DFT results

ZnPSe2S (C2/m, No. 12) by HSE06 -> net magnetization 0.0 μ_B/atom
Fe3AlN4 (P-4m2) by r²SCAN -> formation enthalpy -0.5 eV/atom
Si7O4N2 (P21) by r²SCAN -> formation enthalpy -1.7 eV/atom
YGeO (101) surface (P4/nmm, No. 129) by r²SCAN -> r2SCAN-calculated energy of nondissociative adsorption of NH3 -0.87 eV
barium beryllium hafnium oxide (Ba2Be2HfO6) (R-3m, No. 166), (0001) surface plane, sites: 1 by the study of adsorption in the RPA (on RPBE's orbitals and r2SCAN's structures) -> ΔE_F* (RPA) 1.12 eV
Sr3B2N4 (I4/mmm, No. 139) by r²SCAN -> average volume per atom 16 Å^3/atom
barium strontium oxide (Ba5SrO6) (C2/m, No. 12) by r²SCAN -> B_0 78 GPa
uranium rhenium boride (UReB4) (R-3m, No. 166) by r²SCAN -> net magnetization 0.0 μ_B/atom
CrB-type HfAl by r²SCAN -> rigidity modulus 81 GPa, E 201 GPa
Ti12Co14Al33 (R-3m) by r²SCAN (remark: the magnetic order is undecided) -> largest atomic magnetic moment 0.26 μB, magnetization 0.05 T, absolute value of the spin polarization at E_F 33 %
C40 NbSi2 (11-20) surface by r²SCAN -> surface energy 2.2 J m-2
Er6RuPd2 intermetallic (P-62m, No. 189) by r²SCAN -> rigidity modulus 13 GPa, E 37 GPa
barium strontium copper antimonide (Ba3Sr3CuSb2) (P-62m, No. 189) by revTPSS -> formation enthalpy -0.6 eV/atom
orthorhombic MgGeN2 (Pna21) by r2SCAN+rVV10 -> volumetric mass density 4.44 g cm⁻³, decomposition energy (negative if stable) -258 meV atom⁻¹, cohesive energy 4.66 eV/atom [measured: density 4.41 g/cm³ (X-ray density, X-ray powder diffraction)]
titanium mercury thallium carbide (Ti4Hg2TlC3) (R3m, No. 160) by r²SCAN -> formation enthalpy -0.6 eV/atom
NaLiAl2Te4 (I-4) by r2SCAN+rVV10 -> average volume per atom 32 Å^3/atom